First-principles data

r2SCAN+rVV10 run on otherwise hydrogen-covered silicon (001)-(2×1) surface with SB steps in the rebonded configuration, reaction NH3(g) → NH2* + H* (dissociative adsorption) at the two atoms of the upper terrace's last dimer (bare Si and bare Si), lateral cell area of 4.73 nm² finished: bond distance of the new N-Si bond in the product state = 1.73 Å, bond distance of the new H-Si bond in the product state = 1.50 Å